First-principles data

## Fm-3m Al(100) on Fddd BaAu2P4(111), fit 3
r2SCAN+rVV10 results
minimum distance across the interface d_min: 2.40 Å
interface dipole Δ: 0.226 eV

## Fm-3m KI(110) on R-3c Al2O3(01-12), fit 2
r2SCAN+rVV10 results
work of separation: 0.340 J/m^2
minimum distance across the interface d_min: 2.76 Å
interface dipole Δ: -0.730 eV

## monoclinic CuAl(001)/rhombohedral NaInS2(10-14) interface
r2SCAN+rVV10 results
remark: this method failed a lab check: work of separation
work of separation: 1.13 J/m^2

## trigonal IrGe4(0001)/face-centered cubic Au(111) interface
r2SCAN+rVV10 results
work of separation: 2.11 J/m^2
minimum distance across the interface d_min: 2.51 Å
work function difference (film minus the substrate): -0.723 eV

## In0.0625Al0.5625Ga0.375N/In0.125Al0.875N heterostructure, coherently strained to (0001)-oriented AlN
HSE06 with spin–orbit coupling results
conduction band discontinuity ΔEc (positive if higher in the second layer): 0.150 eV
theoretical bandgap of the first layer: 4.02 eV
theoretical bandgap of the second layer: 4.46 eV

## SrSn0.5Ti0.5O3/SrSn0.25Ti0.75O3 heterostructure, coherently strained to (001)-oriented SrSn0.5Ti0.5O3
a dielectric-dependent hybrid with spin–orbit coupling results
valence band discontinuity ΔEv (positive if higher in the first layer): -0.319 eV
theoretical bandgap of the first layer: 5.25 eV
theoretical bandgap of the second layer: 3.74 eV

## orthorhombic Al1 C1 Hf3(150) surface (Cmcm)
r2SCAN results
surface energy per unit area: 2.18 J/m^2

## cubic PbS(111)/trigonal CaCd2P2(0001) interface
r2SCAN+rVV10 results
work of separation: 0.606 J/m^2
minimum distance across the interface d_min: 2.71 Å
interface dipole Δ: -0.428 eV

## Fm-3m MnSe(100) on Fd-3m Ge(100)
r2SCAN+rVV10 results
work of separation: 0.997 J/m^2
minimum distance across the interface d_min: 2.63 Å
interface dipole Δ: -0.682 eV

## P3m1 CuScS2(11-20) on P21/c Ag2SiS3(10-1)
r2SCAN+rVV10 with HSE06 band edges results
valence band discontinuity ΔEv (positive if higher in the film): 0.520 eV
conduction band discontinuity ΔEc (positive if higher in the film): -0.139 eV

## Im-3m Ta(110) on Pnma YF3(111)
r2SCAN+rVV10 results
minimum distance across the interface d_min: 2.10 Å
interface dipole Δ: 1.56 eV

## face-centered cubic Pt(111)/tetragonal InGaAs2(100) [zincblende (110)] interface, coincidence cell 4
r2SCAN+rVV10 results
minimum distance across the interface d_min: 2.35 Å
interface dipole Δ: 1.54 eV

## In0.125Al0.1875Ga0.6875As0.5625P0.4375/In0.25Al0.75P heterostructure, coherently strained to (001)-oriented In0.25Al0.75P
HSE06 with spin–orbit coupling results
conduction band discontinuity ΔEc (positive if higher in the second layer): -0.398 eV
valence band discontinuity ΔEv (positive if higher in the first layer): 0.659 eV
theoretical bandgap of the first layer: 1.93 eV
theoretical bandgap of the second layer: 2.20 eV

## cubic CoSi2(110)/cubic CdTe(110) interface
r2SCAN+rVV10 results
minimum distance across the interface d_min: 2.53 Å
interface dipole Δ: 0.447 eV

## monoclinic Ti8Se3(001)/cubic CoAl(110) interface
r2SCAN+rVV10 results
work of separation: 3.15 J/m^2
minimum distance across the interface d_min: 2.18 Å
work function difference (film minus the substrate): -1.29 eV

## cubic ZnS(110)/monoclinic Cu2GeS3(010) interface
r2SCAN+rVV10 results
work of separation: 1.31 J/m^2
minimum distance across the interface d_min: 2.28 Å
interface dipole Δ: -0.469 eV

## Fm-3m ScN(100) on P42/mnm ZnF2(100)
r2SCAN+rVV10 results
work of separation: 1.33 J/m^2
minimum distance across the interface d_min: 2.02 Å
interface dipole Δ: -1.19 eV

## Li3PO4(110)/TiN(001) interface
r2SCAN+rVV10 with HSE06 band edges results
Ec − EF at the interface: 2.96 eV

## body-centered cubic Ta(110)/tetragonal Sr4P2O(001) interface, coincidence cell 3
r2SCAN+rVV10 results
remark: this method failed a lab check: work of separation
work of separation: 1.50 J/m^2

## tetragonal SrHBr(001)/tetragonal AgInSe2(101) interface
r2SCAN+rVV10 results
work of separation: 0.163 J/m^2
minimum distance across the interface d_min: 3.20 Å
interface dipole Δ: -0.0800 eV

## B1 ErAs(100) on a cubic ZrOS(100) substrate
r2SCAN+rVV10 with HSE06 band edges results
remark: this method failed a lab check: a barrier's change between two metals on one substrate; 4f levels left out
Ec − EF at the interface: 1.45 eV
EF − Ev at the interface: 2.03 eV

## cubic Ca(100)/monoclinic Y2SiO5(11-1) interface
r2SCAN+rVV10 results
minimum distance across the interface d_min: 2.16 Å
interface dipole Δ: 1.32 eV

## In0.0625Al0.9375As/AlAs0.8125Sb0.1875 heterostructure, coherently strained to (001)-oriented In0.75Al0.25P
HSE06 with spin–orbit coupling results
conduction band discontinuity ΔEc (positive if higher in the second layer): -0.00341 eV
valence band discontinuity ΔEv (positive if higher in the first layer): -0.210 eV
theoretical bandgap of the first layer: 1.84 eV
theoretical bandgap of the second layer: 1.62 eV

## trigonal BaZnO2(01-12) on cubic GaSb(100)
r2SCAN+rVV10 with HSE06 band edges results
valence band discontinuity ΔEv (positive if higher in the film): -3.05 eV
conduction band discontinuity ΔEc (positive if higher in the film): 0.313 eV